Crystal  Space group  Method  Volume per atom [A^3/atom]
Ti$_3$Rh$_6$Sn$_2$Ge  No. 71  SG4  14.8
Ca$_3$Ag$_3$AsSb$_2$  No. 189  PET-OMat-S (machine-learned potential)  24.3
Y$_2$Pd$_2$In  No. 127  r2SCAN+SOC  22.0
BaCaIr$_2$O$_8$  No. 5  MACE-MPA-0 (machine-learned potential)  16.1
BaO  No. 129  SevenNet-0+D3(BJ) (machine-learned potential)  21.0
Ta$_2$Co$_3$Sn  No. 194  r2SCAN+rVV10  13.9
Mn$_5$PtC$_2$  No. 71  hybrid DFT (HSE06)  12.5
Nb$_2$Ru  No. 69  DFT (LDA)  16.0